Simulation summary

Task: estimate the a model fitted to full electron-phonon transport (PBEsol, on bands fitted to HSE06's) result for MgHfN2 (#141).
Answer: n-type PF_max (averaged over directions, model fitted to full electron-phonon matrix elements) 11 μW/(cm K²)